At the r²SCAN-D4/SMD//B3LYP-D4 level, the aqueous cleavage of the Si-O bond of SiH(OH)2-OSiH3 (a cluster model of hydrogen silsesquioxane) by HF with H3O⁺ (3 further explicit waters, etchant at 1 mol/L, its parts already together, an alternative to the lowest path found, associative path) (remark: this method missed its lab check) shows an activation free energy at 25 °C (largest rise from the reactants or any earlier minimum) of 58.5 kJ mol⁻¹.

At the r²SCAN level, an In atom (bonded to 5 O and 1 H; to 6 O without the defect; 2.13 Å from the defect) at an O vacancy holding one H (charge +1; as H on metal; the missing O was bonded to 4 In; nearest metals In at 2.2 Å, In at 2.3 Å, In at 2.4 Å, In at 2.5 Å and In at 3.7 Å) in amorphous In-Ga-O with In:Ga = 1:1 (remark: not checked against measurements; a learned potential made the glass; without the cell's charged background, about 0.2 eV higher per unit of positive charge; with the core hole its sign may differ) shows an initial-state In 1s core-level binding energy shift relative to the In average in the defect-free film of -0.03 eV and an initial-state chemical shift of the In 1s XPS binding energy from the same atom's defect-free value of 0.29 eV.

At the r²SCAN-D4//ωB97X-D3(BJ) level, the unimolecular decomposition of MoOCl4(g) to MoCl4(g) and O(g) (remark: not checked against measurements) shows a bond dissociation energy at 0 K of 4.98 eV.

According to rev-vdW-DF2, the reaction cyclo[C(CH(CH3)2)CH(O)CHC(CH2)CHCH]* + O* → cyclo[C(C(CH3)2)CH(O)CHC(CH2)CHCH]* + OH* on Ru(0001) (remark: this method missed its lab check) has an activation barrier with respect to the separately adsorbed reactants of 1.66 eV.

According to r²SCAN + Boltzmann transport with electron-phonon scattering, alpha-Zr [P63/mmc, hexagonal] has an electrical resistivity due to phonon scattering at 295 K, current along a of 42.8 micro-ohm cm, a ρ_ph along the c axis at 295 K of 36.6 micro-ohm cm, a phonon-limited electrical resistivity at 295 K from the direction-averaged conductivity of 40.5 micro-ohm cm and a λ_mfp at 295 K, from ρλ/ρ_e-ph of 3.60 nm.

At the r²SCAN+rVV10 level, atomic Cl adsorbed on Mo(110), with half a layer of O in threefold hollows (2×1) (coverage 0.89 per nm²) (remark: not checked against measurements) shows an adsorption energy, negative when adsorption is favourable of -3.97 eV and a ΔE_ads relative to ½ Cl2(g) of -2.66 eV.

At the ωB97X-D3(BJ) level, gaseous AsMe2Ph (name: dimethyl(phenyl)arsine) shows a stockholder (Hirshfeld) charge on As of 0.17 e, a charge per CH3 ligand (Hirshfeld) of -0.05 e and a Hirshfeld charge on the phenyl ligand of -0.08 e.

At the r²SCAN+rVV10 + transition-state theory with a kT/h prefactor level, an N dangling bond with three Ga back bonds close to the interface of Al2O3 on (0001) Al0.25Ga0.75N (1.0 Å into the Al0.25Ga0.75N from interface 2, the N face, (000-1), of Al0.25Ga0.75N against Al2O3, total charge 0, reaction: N-H + H′2 → N-H′ + HH′) (remark: one path at one site in one model; not checked against measurements) shows a lg(k_f/s⁻¹), ZPE-corrected, at 125 °C of -10.3, a lg(k_f/s⁻¹), ZPE-corrected, at 400 °C of -0.6, a log10(k_reverse [s⁻¹]) at 125 °C, incl. ZPE of -10.3 and a log10(k_reverse [s⁻¹]) at 400 °C, incl. ZPE of -0.6.

According to r²SCAN ΔSCF on r²SCAN+rVV10 geometries, a C atom (bonded to N and 2 C) of gaseous aniline (isolated molecule) has a C 1s binding energy (referenced to the vacuum level, calibrated to one measured line) of 291.34 eV, a carbon 1s core-electron binding energy shift (ΔCEBE) from C bonded to 4 H in gaseous CH4 of 0.50 eV, a ΔBE_initial(C 1s) vs. C bonded to 4 H in CH4(g) of 1.75 eV and a screening contribution to the C 1s binding energy shift with respect to C bound to 4 H atoms in gaseous CH4 of -1.25 eV.

At the PBE0-D3(BJ)//ωB97X-D3(BJ) level, the unimolecular decomposition of PH2Br(g) to PHBr(g) and H(g) (remark: not checked against measurements) shows a bond dissociation energy at 0 K of 3.12 eV.

At the r²SCAN+rVV10 level, WF6(ads) on bare β-phase Si3N4(0001) (coverage 0.67 per nm², reacted: split into WF4 (on N and Si) and 2 × F (on Si), 2 W-F bonds opened) (remark: the surface is metastable, as it has a lower form) shows a nonlocal dispersion contribution to the adsorption energy of -0.43 eV.

At the r²SCAN level, boron replacing silicon in Si2N2O [Cmc21, orthorhombic] (charge -1, C1 symmetry, local vibrational mode: the 2nd highest of 3, mostly of atoms other than the defect's B, in a phonon gap) (remark: its lab check passed, but had no case like this) shows a ¹¹B→¹⁰B isotope shift of the harmonic frequency for the defect's B atom of 5.5 cm⁻¹.